Compound & Symmetry & System & Method & Result \\
\hline
o-Mo9Se11(110) & - & top layer Se, then Mo, 2 Se, Se, 2 Mo and 2 Mo & DFT (r2SCAN) & outer atoms move out from slab middle (Se) -0.22 Å \\
Ca2Mg2In2N & I41/amd & (100) surface, ending in Ca2Mg2In2N over Ca2Mg2In2N & DFT (r2SCAN) & outer atoms move out from slab middle (N) -0.03 Å \\
LaAuZn3 & Cmcm & (110) surface, ending in Au over La & DFT (r2SCAN) & outer atoms move out from slab middle (Au) -0.55 Å \\
YIrO5(001) & C2/c & top layer half a plane of YO, then O & DFT (r2SCAN) & outer atoms move out from slab middle (O) 0.24 Å; outer atoms move out from slab middle (Y) -0.79 Å \\
CoNi3Si4(100) & P2_1/m & top layer half a plane of Ni, then Si & DFT (r2SCAN) & outer atoms move out from slab middle (Ni) -0.08 Å \\
SrNi2F6(10-11) & P-31m & top layer F, then F and Ni & r²SCAN+U & outer atoms move out from slab middle (F) -0.04 Å \\
monoclinic Gd2MoO6(100) & - & top layer O, then O and Gd & DFT (r2SCAN) & outer atoms move out from slab middle (O) 0.01 Å \\
K2SnSe3(110) & P-1 & top layer K, then Se & r²SCAN+rVV10 & outer atoms move out from slab middle (K) -0.26 Å \\
γ-In2Se3(10-10) & P6_1 & top layer Se, then In2Se3 & r²SCAN+rVV10 & outer atoms move out from slab middle (Se) 0.02 Å \\
Mg2Ga2Se5(0001) & P-3m1 & top layer Se, then Ga & r²SCAN+rVV10 & outer atoms move out from slab middle (Se) 0.00 Å \\
NdRu2Ge2(001) & I4/mmm & top layer half a plane of Nd, then Ge & DFT (r2SCAN) & outer atoms move out from slab middle (Nd) -0.48 Å \\
VTc(111) & Pm-3m & top layer half a plane of Tc, then V & DFT (r2SCAN) & outer atoms move out from slab middle (Tc) -0.28 Å \\